First-principles data

Task: estimate the GGA-PBEsol result for an fcc Cu bicrystal with substitutional Pb at its Σ5 (310)[001] symmetric tilt boundary (GB coverage: 1 Pb/(0.20 nm²), loading: tension along the GB normal, T: 0 K, lateral lattice: fixed, bicrystal: 40 sites, min. width: 3.6 Å, GB spacing: 12 Å) (remark: not checked against measurements).
Answer: change in ideal tensile strength relative to the clean grain boundary -30.3 %

Task: estimate the RPBE//r²SCAN+rVV10 result for the ligand transfer F* + SiCl4 → Cl* + SiFCl3, which hands Cl to the added Al atom (originally bonded to 5 F; already with 2 Cl in place of as many F) on α-AlF₃(011̄2) with a single AlF₃ ad-unit (simulation cell with a 1.92 nm² cross-section parallel to the surface) (remark: not checked against measurements; other bonds change too; the product has a lower form).
Answer: overall reaction energy, separated reactants to separated products 0.39 eV and energy change on desorption of the gaseous product -0.04 eV

Task: estimate the r²SCAN-D4//ωB97X-D3(BJ) result for the gas-phase dissociative ionization e⁻ + ScCl2(OMe) → ScCl(OMe)⁺ + Cl + 2 e⁻ (remark: not checked against measurements).
Answer: thermochemical threshold Eth(0 K) 11.52 eV

Q: What does transition-state theory on rev-vdW-DF2//r²SCAN+rVV10 give for the reaction Ru(cymene)(chd) → Ru(cymene)* + chd* (Ru(cymene)(chd) = (1,3-cyclohexadiene)(p-cymene)ruthenium) at a full inhibitor layer of butanethiol (bound by BuSH → C4H9S* + ½ H2; 5.7 per nm²) on Ru (0001), bare (surface cell area 1.57 nm², p = 10 Pa) (remark: not checked against measurements; a surface atom is drawn up, over an unknown barrier; from a constrained structure, not a true saddle; its electronic state is in doubt; with estimated vibrations)?
A: The log10 of the rate constant from the adsorbed state in s⁻¹ at 250 °C is -69.3.

Task: estimate the HSE06 result for Al_Ti in the TiN(001)/a-HfO₂/TiN(001) stack (electrode termination layer at interface 1, bonded to 5 N and 1 O atoms, sheet density 8.6×10¹³/cm²) (remark: one site in one model).
Answer: Q_Bader(Al) 2.54 e

Q: What does rev-vdW-DF2//r²SCAN+rVV10 give for acetic acid adsorbed on hydroxylated monoclinic HfO2(001), with 7.6 bridging OH per nm² (coverage 0.95 per nm², reacted: split into C2H3O2 (on Hf) and H (on O), 1 O-H bond opened) (remark: not checked against measurements; other products may be lower)?
A: The energy change on reactive adsorption of the gas-phase molecule (negative if exothermic) is -1.47 eV.

In the lab, In (I4/mmm) shows a = 3.25, c = 4.95 Å (A6, body-centred tetragonal cell).
Task: estimate the GGA-PBEsol result for face-centered tetragonal In.
Answer: a 3.2234 Å and c-axis length 4.9209 Å

Q: What does scalar-relativistic MP2 give for an isolated pair of neutral Cr and Hf atoms (lowest electronic state found, head-on collision, by centre-of-mass energy) (remark: not checked against measurements; lacks spin-orbit coupling, which matters here; far from CCSD(T), as second order isn't enough)?
A: The minimum approach distance at an energy of 10 eV is 1.348 Å and the minimum approach distance at an energy of 30 eV is 1.222 Å.

Task: estimate the HSE06 (partly with r²SCAN force constants) + T-matrix and Boltzmann transport result for selenium incorporated on the nitrogen sublattice (Se_N) in β-Si₃N₄ (space group No. 176) (isotropic average, 1 × 10²⁰ cm⁻³ defects of charge +1 at the N(2c) site on the C3 axis, excluding scattering by free carriers) (remark: the same calculation in r2SCAN missed its lab check on dopants that give free carriers; the defect's scattering is probably a little low; this method makes the pure crystal's conductivity far too high).
Answer: phonon thermal conductivity at 300 K with mean free paths limited to 20 nm by boundary scattering 18.6 W/m·K, phonon thermal conductivity at 300 K with mean free paths limited to 100 nm by boundary scattering 36.1 W/m·K and phonon thermal conductivity at 300 K with mean free paths limited to 1000 nm by boundary scattering 57.7 W/m·K

Q: What does HSE06 give for N on O's site in monoclinic ZrO2 (space group P21/c) (charge +2, spin 1/2, on the O site with 3 Zr at a mean 2.09 Å, about C1 symmetry, nucleus: Zr with 7 O at 2.03 to 2.29 Å, 3.12 Å from the atom with the most spin)?
A: The ⁹¹Zr quadrupole coupling constant CQ is -34.0 MHz, the nuclear quadrupole coupling asymmetry η is 0.71, the ∫(ρ↑ − ρ↓) dV over the atom's Voronoi cell is 0.011 electrons, the s-projected spin magnetization within the atom's PAW sphere is 0.003 electrons, the spin-up minus spin-down p occupation in the atom's PAW sphere is 0.001 electrons and the d-orbital spin population in the atom's PAW sphere is 0.006 electrons.

Task: estimate the PBE0-D3(BJ)//ωB97X-D3(BJ) result for the gas-phase ligand exchange NbBr5 + AlCl3 → NbBr4Cl + AlBrCl2 (remark: not checked against measurements).
Answer: ΔH of reaction at 298 K 1.6 kJ/mol

Q: What does HSE06 give for Pd₅GaP (space group No. 123) (r2SCAN-optimized geometry) (remark: the lattice has imaginary phonons at 295 K in one or more functionals)?
A: The Sharvin conductance per unit area through the (001) plane is 0.227 ×10¹⁵ S/m², the Sharvin conductance per unit area through the (100) plane is 0.178 ×10¹⁵ S/m², the Sharvin conductance per unit area through the (110) plane is 0.186 ×10¹⁵ S/m², the Sharvin conductance per unit area through the (101) plane is 0.188 ×10¹⁵ S/m² and the Sharvin conductance per unit area through the (111) plane is 0.184 ×10¹⁵ S/m².

Q: What does ωB97X-D3(BJ) give for gaseous AlH(SH)⁻ (singlet, anion of: hydrido(sulfanyl)aluminium)?
A: The Al(center)–H(ligand) distance is 1.684 Å, the internuclear separation R(Al–S) is 2.325 Å and the ∠H–Al–S is 91 °.

Q: What does r²SCAN + transition-state theory with a kT/h prefactor give for a Si dangling bond (backed by three Si) near the interface of SiO2 on Si0.75Ge0.25(001) strained to Si (0.8 Å into the Si0.75Ge0.25 from interface 2, total charge +1, reaction: Si-H → bare Si + H in a nearby bond) (remark: one path at one site in one model; the products have a lower arrangement; the same calculation in HSE06 missed its lab check)?
A: The log10 of the backward rate constant in s⁻¹, including ZPE correction, at 125 °C is 6.2 and the log10 of the backward rate constant in s⁻¹, including ZPE correction, at 400 °C is 9.2.

Task: estimate the transition-state theory on CCSD(T)//PBE0-D3(BJ) with Lindemann falloff result for the gas-phase reaction Al(C2H5)2(MeCp) → AlH(C2H5)(MeCp) + C2H4 (remark: the same calculation in ωB97M-V missed its lab check on main-group rates).
Answer: log10 k(T, p) in s⁻¹ for T = 300 °C, p = 100 Pa, bath gas N₂ -2.1

Q: What does r²SCAN give for a Zn atom (bonded to 4 O; 2.48 Å from the defect) at interstitial H (charge -1; as H on metal; nearest metals Zn at 1.7 Å, In at 2.0 Å, Zn at 2.5 Å, Ga at 3.1 Å and Zn at 3.1 Å) in amorphous phase of In-Ga-Zn-O with 1:1:2 cation stoichiometry (remark: such values missed their lab check; a learned potential made the glass; usually not the lowest form at this charge)?
A: The ⁶⁷Zn quadrupolar coupling constant C_Q is 23.9 MHz and the asymmetry parameter of the nuclear quadrupole interaction is 0.28.